Compound & Symmetry & Case & Theory & Remark & Result \\
\hline
reaction Ru(C6H6)(chd)* → Ru(C6H6)* + chd* on Al-terminated RuAl(100) & - & chd: 1,3-cyclohexadiene & harmonic transition-state theory on r²SCAN+rVV10//rev-vdW-DF2 & the same calculation in rev-vdW-DF2 missed its lab check on barriers; a lower path, on which other bonds change too, may exist; a much lower path may exist; no saddle, and the path may rise further & log10 k$_{f}$(200 °C) in s⁻¹ -25.0; log10 k$_{f}$(300 °C) in s⁻¹ -18.5; log10 k$_{f}$(400 °C) in s⁻¹ -13.9; log10 of the reverse rate constant in s⁻¹ at 300 °C, per site at unit coverages -40.1; log10 of the reactive sticking coefficient at 300 °C -30.2 \\
atomic O adsorbed on bare anatase TiO2(001) & - & coverage 0.78 per nm² & ωB97M-V//r²SCAN+rVV10 & not checked against measurements; the real surface's reconstruction is left out; a bond of the surface opens & energy of adsorption, negative when adsorption is favorable -2.63 eV; E$_{ads}$ (vs. ½ O$_{2}$) 0.04 eV \\
clean W(110) vs. a-Si$_{3}$N$_{4}$ bearing 4.3 NH$_{2}$/nm² and 4.3 NH/nm² & - & initial uptake of tetrakis(dimethylamido)molybdenum after the inhibitor aniline (100 Pa; a layer with a one-molecule gap in each cell wherever it stays), precursor at 10 Pa & transition-state theory on r²SCAN+rVV10 (no better than guessing on published processes) & this method missed its lab check on sticking probabilities; first steps on ideal surfaces, not a film's selectivity; one patch of a glass that a learned potential made; the reference surface relaxed to a lower form; the slab has a lower form; this approach missed its lab check on selectivity; uptake on W(110) may be too high & log10 of the uptake rate ratio of W(110) to Si$_{3}$N$_{4}$ at 150 °C 5.5; log10 of the uptake rate ratio of W(110) to Si$_{3}$N$_{4}$ at 250 °C 5.7; log10 of the uptake rate ratio of W(110) to Si$_{3}$N$_{4}$ at 350 °C 5.9 \\
the aqueous cleavage of the Ge-N bond of Ge(OH)3-NHGe(OH)3 (a cluster model of the oxidised surface of a nitride of Ge) by acid hydrolysis with H3O⁺ & - & 3 further explicit waters, etchant at 1 mol/L, associative path & LC-ωPBE-D3(BJ)/SMD//B3LYP-D4 & this method missed its lab check; the change with temperature is unreliable; a lower path may exist & log10 of the Eyring rate constant per bond (s⁻¹) at 80 °C and 1 M etchant 4.2; log10 of the Eyring rate constant per bond (s⁻¹) at 160 °C and 1 M etchant 3.5 \\
amorphous SiO$_{2}$ film surface with an areal OH density of 4.1/nm² & - & reaction O-H* + AlMe2(OiPr) → O-AlMe(OiPr)* + CH4 (AlMe2(OiPr) = isopropoxodimethylaluminium) at a full inhibitor layer of (dimethylamino)trimethylsilane (bound by SiMe3(NMe2) + H* → SiC3H9* + C2H7N; 2.8 per nm²), 1.45 nm² cell & optB88-vdW//r²SCAN+rVV10 & not checked against measurements; one patch of a glass that a learned potential made; the slab has a lower form & transition-state energy relative to the separated reactants 0.21 eV; energy barrier with respect to the adsorbed state 1.02 eV; transition-state energy difference between the inhibited and uninhibited surfaces (inhibited − uninhibited, each at its best site) 1.35 eV; ΔE$_{rxn}$ (separated reactants → adsorbed products) -2.32 eV; ΔE, separated reactants → separated products -2.09 eV \\
bare r-SnO$_{2}$(110) (r = rutile) & - & reaction Sn(acnac)* + Hacnac(g) → Sn(acnac)2* + H* (on O) (acnac = 4-iminopent-2-en-2-olate) at a top Sn atom (originally bonded to 5 O), 1.29 nm² cell & rev-vdW-DF2//r²SCAN+rVV10 & not checked against measurements; a state may be metastable; sensitive to the slab's thickness & ΔE$_{uptake}$ of the ligand -0.20 eV \\
TiN(111), with a full layer of O in the places of the next N, and H on one O in three & - & reaction O-H* + MoO2Cl2 → O-MoO2Cl* + HCl at a full inhibitor layer of trimethoxy(propyl)silane (bound by Si(nPr)(OMe)3 + H* → SiC5H13O2* + CH4O; 1.8 per nm²), less one molecule per cell,, 1.62 nm² cell & optB88-vdW//r²SCAN+rVV10 & not checked against measurements; from a constrained structure, not a true saddle; the products lie above the transition state & transition-state energy relative to the separated reactants -0.73 eV; transition-state energy difference between the inhibited and uninhibited surfaces (inhibited − uninhibited, each at its best site) -0.37 eV \\
amorphous HfO$_{2}$ film surface with an areal OH density of 6.7/nm² & - & reaction O-[C3H7Cl2Si]* + Hf(NMe2)4 → O-Hf(NMe2)3* + [C3H7Cl2Si]NMe2* (Hf(NMe2)4 = tetrakis(dimethylamido)hafnium) at a full inhibitor layer of trichloro(propyl)silane (bound by Si(nPr)Cl3 + H* → SiC3H7Cl2* + HCl; 2.5 per nm²), 1.19 nm² cell, gas at 10 Pa & transition-state theory on optB88-vdW//r²SCAN+rVV10 & not checked against measurements; one patch of a glass that a learned potential made; with estimated vibrations & log10 of the rate constant from the adsorbed state in s⁻¹ at 250 °C -16.8 \\
the gas-phase reaction Y(MeCp)3 → Y(MeCp)2 + MeCp & - & - & a collision-limit estimate on PBE0-D3(BJ) & not checked against measurements & upper limit of log10 k∞ (k∞ in s⁻¹) at 200 °C -20.5; upper limit of log10 k∞ (k∞ in s⁻¹) at 300 °C -13.2; upper limit of log10 k∞ (k∞ in s⁻¹) at 400 °C -8.2 \\
Si-Ge bond oxidation in SiGe (modeled as a SiH$_{2}$(OH)-Ge(GeH$_{3}$)$_{3}$ cluster) by peracetic acid (PAA) in aqueous solution & - & 3 further explicit waters, etchant at 1 mol/L, multistep oxidation & LC-ωPBE-D3(BJ)/SMD//B3LYP-D4 & this method missed its lab check; ωB97M-V's barriers for Ge and SiGe are far above those from measured etch rates & overall free-energy barrier ΔG‡ (25 °C, largest climb from the reactants or any earlier minimum) 93.3 kJ/mol; log10 of the Eyring rate constant per bond (s⁻¹) at 25 °C and 1 M etchant -3.5 \\
non-crystalline InGaZnO$_{4}$ formed by cooling at 270 kelvin per picosecond & - & In atom (neighbours O at 2.11, 2.13, 2.16, 2.17, 2.30 and 2.35 Å; nearest metal Zn at 3.06 Å; 4.73 Å from the defect) at an O vacancy holding one H (charge 0; as H on metal; the missing O was bonded to 2 In and 1 Ga; nearest metals Ga at 1.7 Å, In at 2.3 Å, In at 3.3 Å, Ga at 3.5 Å and Zn at 3.7 Å) & HSE06 on r²SCAN geometries & not checked against measurements; a learned potential made the glass; this method's Ga and In couplings were 30 to 70% too small in two measured radicals; the isotropic part lacks core polarization; this form is never the stable one in HSE06 & ¹¹⁵In hyperfine tensor average (A$_{xx}$ + A$_{yy}$ + A$_{zz}$)/3 60.9 MHz; principal hyperfine parameter A$_{ii}$ of ¹¹⁵In (smallest in magnitude) 58.8 MHz; intermediate-magnitude principal value of the ¹¹⁵In hyperfine tensor 59.0 MHz; largest-magnitude eigenvalue of the In-115 hyperfine matrix 64.7 MHz \\
Ir & Fm-3m, no. 225 & Co diffusion via vacancies, on Ir's site, paired with a vacancy of Ir & r2SCAN meta-GGA & not checked against measurements & activation energy for migration in three dimensions 2.35 eV; energy of the highest solute–vacancy exchange transition state above the lowest-energy solute–vacancy pair 1.25 eV; vacancy–solute binding energy, positive for attraction -0.04 eV \\
Si-doped polar orthorhombic (Pca2_1) ZrO$_{2}$ with Si on 6.25% of cation sites, the dopants filling adjacent cation planes normal to the polar phase's c axis in turn & - & stress-free, Zr30Si2O64 cell, uniform polarization reversal through the tetragonal structure & GGA-PBEsol & the same calculation in r2SCAN+rVV10 missed its lab check; real films switch at far lower fields & forward-switching intrinsic E$_{c}$, from the steepest gradient of the energy–polarization path 27.0 MV/cm; intrinsic coercive field for backward switching, from the steepest slope of the energy path 13.7 MV/cm \\
1,3-butadiene adsorbed on hydroxylated α-Al2O3(0001), with 15.3 bridging OH per nm² & - & coverage 0.73 per nm², intact & HSE06-D3//r²SCAN+rVV10 & not checked against measurements & energy of adsorption, negative when adsorption is favorable -0.54 eV \\
(21-30) 180° domain wall in wurtzite BN & - & an IDB* with a kink every 2½ cells, whose step moves those kinks, at +2% biaxial strain across the polar axis & r²SCAN+rVV10 & this method missed its lab check & expansion normal to the domain wall 3 pm \\
threefold-coordinated Si defect (bonded to three Si) to which Cl is added, near the interface of Al$_{2}$O$_{3}$ on (001)-oriented Si & - & 0.9 Å into the Si from interface 1, the upper (001) face of Si against Al2O3 & HSE06 hybrid DFT & one site in one model; the passivant doesn't stay bonded at the defect; the defect moves or rebonds away from this site & spin-only total magnetic moment of the supercell, charge state -2 0.00 Bohr magnetons; nearest-neighbor distance of the Cl atom, to Si, charge state -2 2.368 Å; IAO charge of the Cl atom, charge state -2 -0.38 e \\
gas-phase bond fission of SiF$_{2}$I yielding SiFI + F & - & - & r²SCAN-D4//ωB97X-D3(BJ) & not checked against measurements & bond dissociation energy at 0 K 4.90 eV \\
Ba-substituted polar orthorhombic HfO$_{2}$ with Ba on 3.12% of cation sites and 1.56% of the O sites vacant to compensate it & - & (111) film at +3% biaxial strain, one quasi-random Hf31BaO63 cell, uniform polarization reversal with oxygen crossing the cation planes, through Pbcm & HSE06 on r²SCAN+rVV10 geometries & - & calculated band gap E$_{g}$ (at the transition state) 5.09 eV \\
gas-phase reaction Ta(OMe)5 + SiH4 → TaH(OMe)4 + SiH3(OMe) & - & - & ωB97M-V//PBE0-D3(BJ) & not checked against measurements; the saddle lies below the separated products & single-step enthalpy barrier at 298 K from separated reactants 27.2 kJ/mol; activation Gibbs energy ΔG‡ at 298 K and 1 bar for a single step, with separated reactants as the zero of energy 77 kJ/mol; activation Gibbs energy ΔG‡ at 500 K and 1 bar for a single step, with separated reactants as the zero of energy 111 kJ/mol; activation Gibbs energy ΔG‡ at 700 K and 1 bar for a single step, with separated reactants as the zero of energy 145 kJ/mol \\
uncharged aqueous species [WO$_{2}$(C$_{2}$HO$_{4}$)(C$_{2}$H$_{2}$O$_{4}$)(OH)(H$_{2}$O)] & - & octahedral, singlet, ligand bound by 2 carboxyl O, protonated at carboxyl O ×3; ligand, in any protonation state: oxalate & ωB97M-V/SMD//B3LYP-D4 with 12 explicit outer waters & a species may have a lower form & summed IAO partial charge of the outer waters 0.29 e \\
H adatoms on the mixed Ru–Si-terminated (110) surface of CsCl-type RuSi & - & 0.97 nm² cell & rev-vdW-DF2 & - & surface work function at 8.2 adsorbates/nm² 5.39 eV; mean Bader charge per adsorbate at 8.2 per nm² -0.14 e; surface work function at 10.3 adsorbates/nm² 5.34 eV; mean Bader charge per adsorbate at 10.3 per nm² -0.14 e; surface work function at 12.3 adsorbates/nm² 5.13 eV; mean Bader charge per adsorbate at 12.3 per nm² -0.14 e \\
Mo & Im-3m & Ti-N pair (Ti on Mo's site and interstitial N), 108-site supercell, 1.89 Å apart, sharing 4 host neighbours, N beside 5 Mo & r2SCAN meta-GGA & - & change in relaxation volume upon pair formation -1.0 Å3; maximum displacement d$_{max}$ of the host atoms 0.32 Å; QTAIM atomic charge q(Ti) 1.26 e; nearest Ti–Mo separation 2.62 Å; off-center displacement of Ti 0.35 Å; QTAIM atomic charge q(N) -1.55 e \\
aqueous-phase reaction between HCl and SiF$_{3}$(N(SiH$_{3}$)$_{2}$) producing SiF$_{3}$Cl and SiH$_{3}$(NHSiH$_{3}$) & - & undissociated molecules at 1 mol/L in pure water, no explicit solvent & PBE0-D3(BJ)/SMD//B3LYP-D4 & checked against only a few measurements & reaction Gibbs energy Δ$_{r}$G at 25 °C -8.5 kJ/mol \\
TiPdGe & P-62m, no. 189 & r2SCAN structure & LAK & - & ballistic-limit conductance per cross-sectional area, current crossing the (0001) plane 0.154 ×10¹⁵ S/m²; ballistic-limit conductance per cross-sectional area, current crossing the (10-10) plane 0.119 ×10¹⁵ S/m²; ballistic-limit conductance per cross-sectional area, current crossing the (11-20) plane 0.122 ×10¹⁵ S/m²; ballistic-limit conductance per cross-sectional area, current crossing the (10-11) plane 0.149 ×10¹⁵ S/m² \\